[r²SCAN] Ga2AsSb(001)/Sc interface: interface energy = -3.53 J/m²
[r²SCAN] Bi on GaAs(110): interface energy = 0.630 J/m²
[r²SCAN] Ge(111)/BaGe interface: interface energy = 0.234 J/m²
[r²SCAN] Ge(110)/Re interface: interface energy = 1.61 J/m²
[r²SCAN] AlAs(001)/Au interface: interface energy = 0.390 J/m²
[r²SCAN] MoSi2 on CdS(0001): interface energy = 1.40 J/m²
[r²SCAN] CdTe(110)/VSi2 interface: interface energy = 1.54 J/m²
[r²SCAN] CdZnTe2(110)/TiN interface: interface energy = 1.85 J/m²
[r²SCAN] GaSb(110)/Al interface: interface energy = 0.906 J/m²
[r²SCAN] Ge(111)/Pt2Si interface: interface energy = -0.109 J/m²
[r²SCAN] Si(001)/NiSi interface: interface energy = 1.37 J/m²
[r²SCAN] BeTe(001)/Pd interface: interface energy = -0.501 J/m²
[r²SCAN] Ga2AsSb(110)/W interface: interface energy = 1.96 J/m²
[r²SCAN] V3Si on InP(001): interface energy = 0.724 J/m²
[r²SCAN] GaAs(110)/NiGe interface: interface energy = 1.18 J/m²
[r²SCAN] ScSi on CdS(10-10): interface energy = -2.01 J/m²
[r²SCAN] GaSb(110)/Au interface: interface energy = 0.422 J/m²
[r²SCAN] ZnSe(001)/Lu interface: interface energy = -2.99 J/m²
[r²SCAN] CdSe(0001)/Ti2AlN interface: interface energy = -1.25 J/m²
[r²SCAN] Ge(110)/WC interface: interface energy = 2.57 J/m²
[r²SCAN] GaP(001)/Ni2Si interface: interface energy = 1.39 J/m²
[r²SCAN] BeTe(001)/Yb interface: interface energy = -2.12 J/m²
[r²SCAN] Si(001)/Nb5Si3 interface: interface energy = 1.57 J/m²
[r²SCAN] AlGaSb2(110)/ZrB2 interface: interface energy = 1.75 J/m²
[r²SCAN] GaSb(110)/HfGe2 interface: interface energy = 0.619 J/m²
[r²SCAN] Cd2SeTe(001)/NiSi2 interface: interface energy = 0.972 J/m²
[r²SCAN] Sn on InGaAs2(001): interface energy = 0.455 J/m²
[r²SCAN] Si(001)/Ga interface: interface energy = 0.928 J/m²
[r²SCAN] InAs(001)/NiSi2 interface: interface energy = 0.989 J/m²
[r²SCAN] BAs(001)/ZrN interface: interface energy = 0.988 J/m²
[r²SCAN] Ru on Ge(110): interface energy = 1.15 J/m²
[r²SCAN] AlAs(001)/TiSi2 interface: interface energy = 1.51 J/m²